First-principles data

Q: What does scalar-relativistic PBE0 give for a pair of neutral K and Ge atoms in vacuum (lowest potential curve found, separated-atom asymptote set to zero) (remark: not checked against measurements)?
A: The two-body interaction energy at 0.2 Å separation is 11233.4 eV, the two-body interaction energy at 0.25 Å separation is 6861.2 eV, the two-body interaction energy at 0.3 Å separation is 4434.5 eV, the two-body interaction energy at 0.35 Å separation is 3025.6 eV, the two-body interaction energy at 0.4 Å separation is 2164.4 eV and the two-body interaction energy at 0.45 Å separation is 1590.8 eV.

Q: What does r²SCAN give for iron at the Σ5 (310)[001] symmetric tilt grain boundary in bcc molybdenum (one solute per 0.78 nm² of boundary area) (remark: not checked against measurements)?
A: The surface segregation energy from a substitutional site in bulk Mo, solute at its most stable site on either fracture surface (negative if bound) is -0.89 eV.

Task: estimate the ωB97X-D3(BJ) result for gaseous Ga(allyl)3 (name: tris(allyl)gallium).
Answer: charge on the Ga atom from Hirshfeld population analysis (HPA) 0.46 e, least positive Hirshfeld charge on one allyl ligand -0.17 e and most positive Hirshfeld charge on one allyl ligand -0.14 e

Task: estimate the ωB97M-V/SMD//B3LYP-D4 result for the first transition state in the aqueous cleavage of the Al-O bond of Al(OH)2(H2O)-OAl(OH)2(H2O) (a cluster model of Al2O3) by H2O2 (keeping its O-O bond) (3 further explicit waters, etchant at 1 mol/L, a path on which the metal first binds the new group; at this point: Al-O forms).
Answer: WBI(Al–O_leaving) 0.46, charge of the central Al in Knizia's intrinsic atomic orbital scheme 1.53 e, q_IAO(leaving O) -0.92 e and WBI of the forming Al–O bond 0.10